Calculated properties

| Formula | Case | Theory | Remark | Result |
|---|---|---|---|---|
| hydroxylated monoclinic HfO2(-111), with 2.3 terminal OH and 2.3 bridging OH per nm² | reaction O-H* + MoOCl4 → O-MoOCl3* + HCl (first ligand exchange), 1.31 nm² cell | rev-vdW-DF2//r2SCAN+rVV10 | not checked against measurements | ΔE_ads before reaction (negative if bound) -1.34 eV; reaction energy with both reactants and products at infinite separation -1.32 eV; reaction energy from separated reactants to separated products, best site found -1.37 eV; reaction energy from separated reactants to adsorbed products, before desorption -1.79 eV; product desorption energy 0.48 eV |
| low-density non-crystalline InGaZnO4 (mass density 5.53 g/cm³) | O atom (neighbours Ga at 1.89 Å (which has 5 O), In at 2.08 Å (6 O), In at 2.20 Å (6 O)), quenched, defect-free, sample ID 1, 1 eV broadening applied, energy calibrant: measured ZnO peak | LAK with a full core hole on r2SCAN geometries | not checked against measurements; a learned potential made the glass | O K-edge XAS peak cross-section (1st of 5 peaks) 0.90 Mb; oxygen K-edge photoabsorption cross section at peak 2 of 5 0.90 Mb; σ_peak (O K-edge XAS, peak 3 of 5) 0.49 Mb; O K-edge XAS peak cross-section (peak 4 of 5) 0.51 Mb; O K-edge XAS peak cross-section (peak 5 of 5) 0.45 Mb |
| AlMe3 adsorbed on amorphous SiO2 with 2.1 OSiMe3 and 2.1 OH per nm² | coverage 0.69 per nm², intact | HSE06-D3//r2SCAN+rVV10 | not checked against measurements; distant slab atoms move, so it may depend on the cell's size; one small patch, and a learned potential made the glass; counts from the monomer, though the vapour can be largely dimers; the surface is metastable, as it has a lower form | electronic adsorption energy ΔE_ads, exothermic negative -1.12 eV |
| substitutional Zn on the W site in freestanding 2H-WSe2 monolayer | - | r2SCAN+rVV10 | a lower bound, as the guest's own compounds aren't counted; not checked against measurements | W-rich formation energy for charge state q = 0, with zinc supplied from its hcp metal 4.04 eV; Se-rich formation energy for charge state q = 0, with zinc supplied from its hcp metal 2.41 eV |
| MoO2Cl_ads on molybdenum (110) | - | rev-vdW-DF2 | this method missed its lab check; some starts fell apart, so it may be short-lived | adsorbate binding energy (negative = attractive) -5.51 eV; formation energy referenced to solid Mo and gas-phase HCl, H2O and H2 -3.73 eV |
| gas-phase reaction WF6 + SiH4 → WHF5 + SiH3F | - | ωB97M-V//PBE0-D3(BJ) | not checked against measurements | enthalpy change of the reaction at 298 K 42.2 kJ/mol; free energy change ΔG for the reaction at 298 K, 1 bar 31 kJ/mol; free energy change ΔG for the reaction at 500 K, 1 bar 24 kJ/mol; free energy change ΔG for the reaction at 700 K, 1 bar 18 kJ/mol |
| silicon-I | (Au_Si + H_i) complex, charge -1, spin 1/2, about C1 symmetry, nucleus: Si with 3 Si at 2.32 to 2.35 Å, 1 Au at 2.45 Å and 1 H at 2.62 Å, with the most spin | DD-PBE0 on HSE06 geometries | - | local spin population from Voronoi analysis 0.193 electrons |
| CO over a complete fcc-hollow H adlayer on Ru(0001) | adsorbed as the whole molecule, 0.99 per square nanometre | vdW-DF2 | - | min. d(C–Ru), adsorbate C to surface Ru 1.89 Å |